Q: What does RPBE//rev-vdW-DF2 give for the reaction Ir(EtCp)(cod)* + O* → Ir(EtCp)* + cyclo[CH(O)CH2CH2CHCHCH2CH2CH]* on Ir(111) precovered with 5.0 O per nm² (1.61 nm² cell, cod: 1,5-cyclooctadiene) (remark: the clean surface's value is doubtful; DFT didn't follow the whole path; the clean surface's cell may differ in width; it binds differently on the clean surface)?
A: The transition-state energy relative to that on the clean surface, both referenced to the gas phase is 1.85 eV.

Task: estimate the rev-vdW-DF2 result for the reaction SiH3N(CH3)2* → N(CH3)2* + SiH3* on Si-terminated TaSi2(10-12) precovered with 3.9 N(CH3)2 per nm² (1.53 nm² surface supercell) (remark: this method missed its lab check on clean surfaces' barriers; the barrier may be far too high, as the path may not begin at the reactant's lowest pose; the layer rearranges into a higher form than its reference, and a lower one may exist; a lower path, on which other bonds change too, may exist; it binds differently on the clean surface).
Answer: transition-state energy relative to that on the clean surface, both referenced to the gas phase 2.12 eV

Task: estimate the r2SCAN+rVV10//rev-vdW-DF2 result for the Langmuir–Hinshelwood step MoCl₅* + Si* → MoCl₄* + SiCl* on the (321) surface of Mo precovered with 5.4 Si per nm² (1.11 nm² surface supercell) (remark: the same calculation in rev-vdW-DF2 missed its lab check on clean surfaces' barriers; the clean surface was searched harder than the layer; the clean surface's value is doubtful; the top lies below the separated reactants or products).
Answer: transition-state energy relative to that on the clean surface, both referenced to the gas phase 1.82 eV

Task: estimate the RPBE//rev-vdW-DF2 result for the dissociation of adsorbed CH₃CH₂I into C₂H₅* and I* on Rh(111) bearing 1.3 hexafluoroacetylacetonate per nm² (1.57 nm² cell, hfac: hexafluoroacetylacetonate) (remark: the clean surface's cell may differ in width; further bonds break past the saddle).
Answer: transition-state energy relative to that on the clean surface, both referenced to the gas phase -0.32 eV

Task: estimate the RPBE//rev-vdW-DF2 result for the reaction Ni(CH2CHCH2)(Cp)* → Ni(CH2CCH2)(Cp)* + H* on Ni-terminated δ-Ni2Si(100) (axes b < a < c) precovered with 13.4 Si per nm² (1.05 nm² surface supercell) (remark: the surface itself rearranges; it binds differently on the clean surface).
Answer: transition-state energy relative to that on the clean surface, both referenced to the gas phase 1.06 eV

Q: What does optB88-vdW//rev-vdW-DF2 give for the reaction CoCp(CO)2* → Co(cyclo[CCHCHCHCH])(CO)2* + H* on Si-terminated CoSi2(111) precovered with 5.4 CH3 per nm² (1.49 nm² surface supercell) (remark: the same calculation in rev-vdW-DF2 missed its lab check on clean surfaces' barriers; the surface itself rearranges; it binds differently on the clean surface)?
A: The transition-state energy relative to that on the clean surface, both referenced to the gas phase is -0.03 eV.

Q: What does optB88-vdW//rev-vdW-DF2 give for the reaction SiH3Cl* → SiH2Cl* + H* on Si-terminated NbSi2(10-12) precovered with 3.9 N(CH3)2 per nm² (1.53 nm² cell) (remark: the same calculation in rev-vdW-DF2 missed its lab check on clean surfaces' barriers; the layer rearranges into a higher form than its reference, and a lower one may exist; it binds differently on the clean surface)?
A: The transition-state energy relative to that on the clean surface, both referenced to the gas phase is 0.73 eV.

Task: estimate the rev-vdW-DF2 result for Si₂H₆* → SiH₃SiH₂* + H* on Si-terminated IrSi(011) (b < a < c) with 5.1 F nm⁻² preadsorbed (1.57 nm² surface supercell) (remark: this method missed its lab check on clean surfaces' barriers; the clean surface's value is doubtful).
Answer: transition-state energy relative to that on the clean surface, both referenced to the gas phase -0.50 eV

Q: What does rev-vdW-DF2 give for the reaction Ru(hfac)2(CO)2* + O* → Ru(hfac)2(CO)* + CO2* on Ru(0001) precovered with 5.0 O per nm² (1.59 nm² cell, hfac: hexafluoroacetylacetonate) (remark: this method missed its lab check on clean surfaces' barriers; the barrier may be too high, as the path starts above the reactants' lowest state; a lower path, on which other bonds change too, may exist; the clean surface's cell may differ in width)?
A: The transition-state energy relative to that on the clean surface, both referenced to the gas phase is 1.63 eV.

Task: estimate the optB88-vdW//rev-vdW-DF2 result for the reaction MoF6* → MoF5* + F* on Si-terminated Mo3Si(110) precovered with 14.8 F per nm² (1.35 nm² cell) (remark: the same calculation in rev-vdW-DF2 missed its lab check on clean surfaces' barriers; the layer has a lower arrangement that the search missed; the saddle has no imaginary mode on a rigid slab; the surface itself rearranges; the layer rearranges into a higher form than its reference, and a lower one may exist; may include a further rebuilding of the surface; it binds differently on the clean surface).
Answer: transition-state energy relative to that on the clean surface, both referenced to the gas phase 1.22 eV

Q: What does optB88-vdW//rev-vdW-DF2 give for the reaction AlH3(N(CH3)3)* → AlH2(N(CH3)3)* + H* on Al-terminated γ-TiAl(110) precovered with 7.3 Br per nm² (1.37 nm² surface supercell) (remark: the same calculation in rev-vdW-DF2 missed its lab check on clean surfaces' barriers; the layer has a lower arrangement that the search missed; the surface itself rearranges; counts from the reactant's rearranged layer; the top may be too high, as its layer is in a higher form than the reactant's; may include a further rebuilding of the surface; it binds differently on the clean surface)?
A: The transition-state energy relative to that on the clean surface, both referenced to the gas phase is -0.15 eV.

Task: estimate the r2SCAN+rVV10//rev-vdW-DF2 result for the decomposition of SiH₃Cl* to SiH₂Cl* + H* over Co/Si-terminated CoSi(100) in the presence of preadsorbed atomic chlorine (8.5 atoms/nm²) (1.17 nm² surface supercell) (remark: the same calculation in rev-vdW-DF2 missed its lab check on clean surfaces' barriers; the surface itself rearranges; the slab's lower magnetic state isn't used; it binds differently on the clean surface).
Answer: transition-state energy relative to that on the clean surface, both referenced to the gas phase 1.83 eV

Q: What does r2SCAN+rVV10//rev-vdW-DF2 give for the reaction Ni(Me-amd)2* → Ni(CH3NC(CH3)NCH2)(Me-amd)* + H* on Al/Ni-terminated NiAl(110) precovered with 2.4 Me-amd per nm² (1.64 nm² cell, Me-amd: N,N'-dimethylacetamidinate) (remark: the same calculation in rev-vdW-DF2 missed its lab check on clean surfaces' barriers; it binds differently on the clean surface)?
A: The transition-state energy relative to that on the clean surface, both referenced to the gas phase is 1.59 eV.

Q: What does rev-vdW-DF2 give for the dissociation of Ta(CH₃)₃Cl* into Ta(CH₃)₂Cl* and CH₃* on the Al-terminated Al₃Ta(110) slab precovered by C₂H₅ at 2.9 per nm² (1.4 nm² surface supercell) (remark: this method missed its lab check on clean surfaces' barriers; the saddle has no imaginary mode on a rigid slab; the clean surface was searched harder than the layer)?
A: The transition-state energy relative to that on the clean surface, both referenced to the gas phase is 0.57 eV.

Q: What does optB88-vdW//rev-vdW-DF2 give for the reaction AlCl3* → AlCl2* + Cl* on Al-terminated RuAl(100) precovered with 14.9 Al per nm² (1.07 nm² cell) (remark: the same calculation in rev-vdW-DF2 missed its lab check on clean surfaces' barriers; the layer is metastable; the clean surface's value is doubtful)?
A: The transition-state energy relative to that on the clean surface, both referenced to the gas phase is 0.75 eV.

Task: estimate the optB88-vdW//rev-vdW-DF2 result for the reaction CH2CHCH* → C2H2* + CH2* on Si-terminated NiSi2(111) precovered with 15.6 Si per nm² (1.15 nm² cell) (remark: the same calculation in rev-vdW-DF2 missed its lab check on clean surfaces' barriers; the barrier may be too high, as the path starts above the reactants' lowest state; the surface itself rearranges).
Answer: transition-state energy relative to that on the clean surface, both referenced to the gas phase -0.33 eV

Task: estimate the rev-vdW-DF2 result for fluorine transfer to the surface (MoF₅* → MoF₄* + F*) on tetragonal MoSi₂(112) with Si termination and an initial F adatom density of 14.5 nm⁻² (1.24 nm² surface supercell) (remark: this method missed its lab check on clean surfaces' barriers; the layer has a lower arrangement that the search missed; the surface itself rearranges; counts from the reactant's rearranged layer; the top may be too high, as its layer is in a higher form than the reactant's; may include a further rebuilding of the surface; it binds differently on the clean surface).
Answer: transition-state energy relative to that on the clean surface, both referenced to the gas phase 3.47 eV

Task: estimate the rev-vdW-DF2 result for the reaction Al(N(CH3)2)3* → Al(N(CH3)2)2* + N(CH3)2* on Al-terminated θ-CuAl2(001) precovered with 2.2 Me-amd per nm² (1.83 nm² cell, Me-amd: N,N'-dimethylacetamidinate) (remark: this method missed its lab check on clean surfaces' barriers; the layer has a lower arrangement that the search missed; the layer rearranges into a higher form than its reference, and a lower one may exist).
Answer: transition-state energy relative to that on the clean surface, both referenced to the gas phase 1.11 eV

Q: What does RPBE//rev-vdW-DF2 give for the reaction Sc(Me-amd)3* → Sc(CH3NC(CH3)NCH2)(Me-amd)2* + H* on Al/Sc-terminated Al3Sc(111) precovered with 15.3 Al per nm² (2.03 nm² cell, Me-amd: N,N'-dimethylacetamidinate) (remark: the surface itself rearranges; the layer rearranges into a higher form than its reference, and a lower one may exist; it binds differently on the clean surface)?
A: The transition-state energy relative to that on the clean surface, both referenced to the gas phase is 0.17 eV.

Q: What does RPBE//rev-vdW-DF2 give for the transfer of one hydrogen atom from SiH₃Cl* to the surface, leaving SiH₂Cl*, on NiSi(111) (Ni/Si-terminated, 1.7 preadsorbed CH₂CHCH₂/nm²) (1.16 nm² surface supercell) (remark: the barrier may be too low, as DFT didn't follow the whole path; it binds differently on the clean surface; the clean surface's value is doubtful)?
A: The transition-state energy relative to that on the clean surface, both referenced to the gas phase is -0.19 eV.

Q: What does rev-vdW-DF2 give for the reaction H₂* → 2 H* on Al/Ir-terminated IrAl(110) precovered with 8.8 Cl per nm² (1.02 nm² surface supercell) (remark: this method missed its lab check on clean surfaces' barriers; the barrier may be too low, as DFT didn't follow the whole path; the clean surface's value is doubtful; it binds differently on the clean surface)?
A: The transition-state energy relative to that on the clean surface, both referenced to the gas phase is 1.47 eV.

Task: estimate the optB88-vdW//rev-vdW-DF2 result for WBr* → W* + Br* on Si-terminated tetragonal WSi₂(112) with 14.5 Si/nm² precoverage (1.24 nm² surface supercell) (remark: the same calculation in rev-vdW-DF2 missed its lab check on clean surfaces' barriers; the barrier may be too high, as the path starts above the reactants' lowest state; the search may have missed a lower arrangement of the layer).
Answer: transition-state energy relative to that on the clean surface, both referenced to the gas phase -0.04 eV

Q: What does RPBE//rev-vdW-DF2 give for the reaction RhCl₃* → RhCl₂* + Cl* on Al/Rh-terminated RhAl(110) precovered with 5.9 Cl per nm² (1.01 nm² surface supercell) (remark: the saddle has no imaginary mode on a rigid slab)?
A: The transition-state energy relative to that on the clean surface, both referenced to the gas phase is 1.85 eV.